[PBE] monoclinic Si2GeP4 in P2_1/m: mean distance from Si to its 4 nearest neighbours = 2.274 Å, mean distance from Ge to its 4 nearest neighbours = 2.369 Å
[PBE] triclinic ordered MgSi0.25Ge0.75N2 in P1: mean distance from Si to its 4 nearest neighbours = 1.777 Å
[PBEsol] monoclinic SiGeCO6 in P2: mean distance from Si to its 4 nearest neighbours = 1.611 Å, mean distance from C to its 4 nearest neighbours = 1.380 Å
[LDA] Ge18SnSi in Cm: mean distance from Si to its 4 nearest neighbours = 2.398 Å, mean distance from Sn to its 4 nearest neighbours = 2.561 Å
[LDA] thortveitite-type In2Si2O7: mean distance from Si to its 4 nearest neighbours = 1.629 Å
[LDA] monoclinic PbSiO3 in Cm: mean distance from Si to its 4 nearest neighbours = 1.707 Å
[PBEsol] monoclinic ordered MgSi0.5Ge0.5O3 in Cm: mean distance from Si to its 4 nearest neighbours = 1.677 Å
[PBE] monoclinic ordered Sn0.5Si0.5O2 in C2: mean distance from Si to its 4 nearest neighbours = 1.633 Å
[PBEsol] triclinic ordered ZnSn0.25Si0.25Ge0.5N2 in P1: mean distance from Si to its 4 nearest neighbours = 1.760 Å
[r²SCAN] monoclinic ordered ZnSn0.5Si0.5N2 in Pc: mean distance from Si to its 4 nearest neighbours = 1.753 Å
[r²SCAN] SnSi4 in C2/m: mean distance from Si to its 4 nearest neighbours = 2.426 Å
[PBE] monoclinic ordered GeSn0.5Si1.5N4 in Cm: mean distance from Si to its 4 nearest neighbours = 1.897 Å, mean distance from Sn to its 4 nearest neighbours = 2.095 Å
[PBEsol] Mg2SnSiN4 in Pc: mean distance from Si to its 4 nearest neighbours = 1.784 Å
[PBEsol] monoclinic ScInSi2O7 in C2: mean distance from Si to its 4 nearest neighbours = 1.635 Å
[PBEsol] monoclinic ordered Ge0.5Sn0.5Si2N4 in Pm: mean distance from Si to its 4 nearest neighbours = 1.769 Å, mean distance from Sn to its 4 nearest neighbours = 1.967 Å
[LDA] triclinic ordered Si0.75Ge0.25SSe in P1: mean distance from Si to its 4 nearest neighbours = 2.215 Å
[PBEsol] Ge4SnSiN8 in Pm: mean distance from Si to its 4 nearest neighbours = 1.780 Å, mean distance from Sn to its 4 nearest neighbours = 1.979 Å
[PBEsol] GeSiO4 in C2: mean distance from Si to its 4 nearest neighbours = 1.629 Å
[PBEsol] GeHfSiN4 in P21/m: mean distance from Si to its 4 nearest neighbours = 1.765 Å, mean distance from Hf to its 4 nearest neighbours = 2.038 Å
[r²SCAN] monoclinic CdSnSi2O7 in C2: mean distance from Si to its 4 nearest neighbours = 1.629 Å
[PBEsol] monoclinic Sn6Ge8Si5C in Pm: mean distance from Si to its 4 nearest neighbours = 2.522 Å, mean distance from C to its 4 nearest neighbours = 2.294 Å
[PBE] monoclinic ZrSnSi2O8 in Cm: mean distance from Si to its 4 nearest neighbours = 1.630 Å, mean distance from Sn to its 4 nearest neighbours = 1.941 Å
[PBE] monoclinic TiSi2O6 in C2: mean distance from Si to its 4 nearest neighbours = 1.633 Å, mean distance from Ti to its 4 nearest neighbours = 1.815 Å
[PBEsol] Sn3SiGe2N8 in Pm: mean distance from Si to its 4 nearest neighbours = 1.795 Å, mean distance from Sn to its 4 nearest neighbours = 2.028 Å